{"compound": "clean (010)-oriented NiSi surface (Pnma convention, b shorter than a and c)", "system": "N atom (bonded to N, and to Ni of the surface) of intact adsorbed N2, surface coverage 0.89 nm⁻²", "method": "RPBE ΔSCF on r²SCAN+rVV10 geometries", "remark": "its lab check passed, but had no case like this; the thin slab distorts; the surface is metastable, as it has a lower form", "core-level N 1s binding energy (from the Fermi level, calibrated to one measured line) [eV]": 400.45}
{"compound": "(11-25)[1-100] symmetric tilt grain boundary of hcp Ti", "method": "LDA + Landauer transport", "remark": "the same calculation in r2SCAN missed its lab check; a lower structure may exist; may depend on the cell's size; its magnetic state is unsure", "specific resistance [fΩ m²]": 3.45, "mean electron reflection probability [%]": 70.6, "Landauer conductance per area [×10¹⁵ S/m²]": 0.2045}
{"compound": "two-atom system of uncharged Si and Ar in free space", "system": "lowest potential curve found, separated-atom asymptote set to zero", "method": "scalar-relativistic CCSD(T)", "remark": "not checked against measurements", "interaction energy (1.6 Å apart) [eV]": 6.997, "interaction energy (1.8 Å apart) [eV]": 3.284, "interaction energy (2 Å apart) [eV]": 1.589, "interaction energy (2.2 Å apart) [eV]": 0.770, "interaction energy (2.4 Å apart) [eV]": 0.356, "interaction energy (2.6 Å apart) [eV]": 0.144}
{"compound": "breakdown of CH2CH already adsorbed on Al/Ni-terminated NiAl(110) into CH2* and CH*", "method": "optB88-vdW//rev-vdW-DF2", "remark": "the same calculation in rev-vdW-DF2 missed its lab check", "activation barrier from the adsorbed reactant [eV]": 1.18}
{"compound": "α-cristobalite SiO2(101) with 4.9 NH2 per nm²", "system": "band of the C-C stretch of CH3 bonded to C (mixed with the N-C stretch of CH3 bonded to N; 2 modes per cell) at the reacting site after the step N-H* + Hf(NEtMe)4 → N-Hf(NEtMe)3* + HNEtMe, 1.6 nm² cell", "method": "PBEsol", "remark": "one of several forms of this termination; the product may have lower forms", "mean length of the stretching bonds [Å]": 1.518}
{"compound": "(0001)-oriented β-Si3N4 functionalized with OH (6.0 nm⁻²) and NH (6.0 nm⁻²)", "system": "ordered monolayer of the silanetriol C2H8O3Si (O-H* + R-Si(OH)3 → O-Si(OH)2R* + H2O, R = ethyl), Γ = 2 molecules nm⁻², 1/cell", "method": "rev-vdW-DF2", "remark": "this kind of calculation missed its lab check; the silanes aren't cross-linked", "monolayer thickness (from the uncoated surface's top atom to the molecules', not counting H) [Å]": 2.7}
{"compound": "rearranged variant of OH/a-Al2O3 after 3.6 F-for-OH substitutions per nm²", "system": "in-plane supercell area: 1.11 nm2", "method": "r²SCAN+rVV10", "remark": "a rebuilt layer, which a real surface needn't reach; one patch of a glass that a learned potential made", "highest occupied level of the slab's upper half (relative to vacuum) [eV]": -7.06, "lowest unoccupied level of the slab's upper half (relative to vacuum) [eV]": -2.69}
{"compound": "Si segregated at the Σ3 (112)[1-10] symmetric tilt grain boundary in fcc Al", "system": "area per solute atom of 0.78 nm²", "method": "r2SCAN", "remark": "not checked against measurements", "free-surface segregation energy from a substitutional site in bulk Al (negative if bound) (solute at its most stable site on either fracture surface) [eV]": -0.44}
{"compound": "bare Cu(111)", "system": "reaction C2H5O* → C2H5* + O* at a full inhibitor layer of ethanol (bound by EtOH → C2H5O* + ½ H2; 4.7 per nm²), 1.48 nm² cell", "method": "r²SCAN+rVV10", "O-C distance at the transition state (a bond that the reaction breaks) [Å]": 2.08, "lower bound on the transition state's imaginary frequency [cm-1]": 468}
{"compound": "gas-phase reaction [AlCl2(NEt2)]2 → 2 AlCl2(NEt2)", "method": "CCSD(T)//PBE0-D3(BJ)", "remark": "not checked against measurements", "dissociation enthalpy at 298 K [kJ/mol]": 275.8}
{"compound": "H-adsorbed Si(111) (θ = 2.6 H/nm², clean starting surface: 2×2 with adatoms and rest atoms)", "system": "in-plane supercell area: 1.53 nm2", "method": "rev-vdW-DF2//r²SCAN+rVV10", "remark": "a rebuilt layer, which a real surface needn't reach; r2SCAN+rVV10 missed its lab check on level shifts", "shift of the vacuum level from the unmodified surface (against the potential deep in the slab) [eV]": -0.18}
{"compound": "Ru(0001) (clean surface)", "system": "reaction WF6 → WF5* + F*, 1.01 nm² periodic slab model", "method": "RPBE//r²SCAN+rVV10", "remark": "r2SCAN+rVV10 missed its lab check on barriers; a higher saddle may lie on the way", "activation barrier (from the adsorbed state) [eV]": 0.20, "transition-state energy (relative to the separated reactants) [eV]": 1.15}
{"compound": "Pt(111) (clean surface)", "system": "reaction MoCl5 → MoCl4* + Cl* at a full inhibitor layer of trimethoxy(propyl)silane (bound by Si(nPr)(OMe)3 → SiC6H15O3* + ½ H2; 1.8 per nm²), less one molecule per cell,, in-plane cell area 1.67 nm², pressure of the gas 10 Pa", "method": "transition-state theory on optB88-vdW//r²SCAN+rVV10", "remark": "not checked against measurements; its electronic state is in doubt; with estimated vibrations", "Arrhenius activation energy of the reaction from the adsorbed state (400 °C) [eV]": 0.25, "log10 of the rate constant of the reaction from the adsorbed state in s⁻¹ (400 °C)": 11.4, "log10 of the reverse rate constant in s⁻¹ (400 °C)": 10.8, "log10 of the forward rate per site in s⁻¹, ignoring the reverse reaction (400 °C)": 4.1}
{"compound": "gas-phase dissociative electron attachment e⁻ + TaEtCl4 → TaEtCl3⁻ + Cl", "method": "B2GP-PLYP-D3(BJ)//ωB97X-D3(BJ)", "remark": "not checked against measurements; a ground state's spin is unsure", "thermochemical threshold energy at 0 K [eV]": 2.68}
{"compound": "aqueous equilibrium [Co(H2O)6]²⁺ + C2H4O7P2⁴⁻ ⇌ [Co(C2H4O7P2)(H2O)4]²⁻ + 2 H2O", "system": "ligand, in any protonation state: 1-hydroxyethane-1,1-diphosphonate", "method": "PBE0-D3(BJ)/SMD//B3LYP-D4 with no outer waters", "remark": "the same calculation in ωB97M-V/SMD missed its lab check; the method's mean absolute error on like measurements is 8.8 log units", "log10 of the binding constant at 25 °C": 30.1}
{"compound": "two-atom system of uncharged O and Bi in free space", "system": "lowest-lying state found, classical elastic scattering, repulsive part of the interaction, vs. relative kinetic energy", "method": "scalar-relativistic PBE0", "remark": "not checked against measurements", "momentum-transfer cross section (at 100 eV) [Å²]": 3.41, "momentum-transfer cross section (at 300 eV) [Å²]": 2.06, "momentum-transfer cross section (at 1000 eV) [Å²]": 1.05, "momentum-transfer cross section (at 3000 eV) [Å²]": 0.503}
{"compound": "ZrO2 in the polar orthorhombic Pca2_1 structure with V replacing 12.5% of the cations and 3.12% of the cation sites left empty for charge compensation", "system": "σ = 0, Zr27V4O64 SQS (one configuration), monodomain, direction 1 = longest axis, direction 3 = +P defined from the fluorite structure", "method": "r²SCAN+rVV10", "remark": "not checked against measurements", "piezoelectric constant e33 [C/m²]": -1.43, "piezoelectric constant e31 [C/m²]": -1.46, "piezoelectric constant e32 [C/m²]": -1.87, "piezoelectric constant e15 [C/m²]": -0.25, "piezoelectric constant e24 [C/m²]": 0.88}
{"compound": "nitrogen incorporated in place of oxygen in an amorphous In-Zn-O network (In-to-Zn ratio of 1 to 3)", "system": "site: O, original bond lengths: O–Zn 1.92 and 2.15 Å, O–In 2.17 and 2.43 Å", "method": "HSE06 (relaxed in HSE06)", "remark": "a learned potential made the glass; not checked against measurements, and a related check on crystals missed; one site in one model; includes a lasting rearrangement of the glass", "reaction energy of filling the O vacancy (negative if favourable) (from ½N2, charge 0 when empty and -1 when filled, Fermi level at the conduction band minimum) [eV]": 0.68, "reaction energy of filling the O vacancy (negative if favourable) (from ½N2, charge +2 when empty and -1 when filled, Fermi level at the conduction band minimum) [eV]": 0.77}
{"compound": "solid Ga(C7H13N)(N3)H2 (SMILES of C7H13N: C1CN2CCC1CC2)", "system": "crystalline molecular solid, P21/c, 8 formula units per primitive unit cell, crystallographic disorder removed in the model", "method": "rev-vdW-DF2", "mean Ga-N bond length [Å]": 2.025, "shortest intermolecular N-H contact [Å]": 2.52, "shortest intermolecular H-H contact [Å]": 2.15, "shortest intermolecular N-C contact [Å]": 3.28, "shortest intermolecular Ga-N contact [Å]": 3.03}
{"compound": "SiClN(CH3)2 adsorbed on Si-terminated CoSi2(111)", "method": "rev-vdW-DF2", "net Bader charge on the adsorbate [e]": -0.11, "work function change on adsorption (one adsorbate per 1.12 nm²) [eV]": -0.82, "highest harmonic wavenumber of the adsorbate [cm-1]": 3030}
{"compound": "GaAs", "system": "fluorine atom occupying an arsenic lattice site, q = +1, S = 1/2, approximate Cs symmetry", "method": "HSE06", "remark": "this charge is never the stable one", "net spin on all the As atoms [electrons]": 0.28, "net spin on all the F atoms [electrons]": 0.08, "net spin on all the Ga atoms [electrons]": 0.64}
{"compound": "4-layer stack of InSe in AbbA BaaB AccA CaaC stacking", "system": "stacking notation starts at the bottom, capitals mark anions", "method": "HSE06-D3(BJ) on r²SCAN+rVV10 geometries", "remark": "not checked against measurements", "electrostatic potential step (vacuum above minus below) [mV]": 0.6, "out-of-plane 2D polarization (positive upward) [pC/m]": 0.005}
{"compound": "an O vacancy holding one H in amorphous InGaZnO4 of low density (5.24 g/cm³)", "system": "Fermi level at the conduction band minimum, against ½O2 and ½H2", "method": "HSE06", "remark": "a learned potential made the glass; not checked against measurements; some of its traps are shallow in r2SCAN, and may ionise in a larger cell", "standard deviation over sites of the formation energy (charge -1) [eV]": 0.51}
{"compound": "aqueous conversion of [Co(C2O4)(H2O)4]⁺ (octahedral, singlet, ligand bound by 2 carboxyl O) to [Co(C2HO4)(OH)(H2O)3]⁺ (octahedral, quintet, ligand bound by 2 carboxyl O, protonated at carboxyl O)", "system": "balanced by liquid water; ligand, in any protonation state: oxalate", "method": "ωB97M-V/SMD//B3LYP-D4 with no outer waters", "remark": "not checked against measurements", "standard Gibbs energy change at 25 °C [kJ/mol]": 51.3}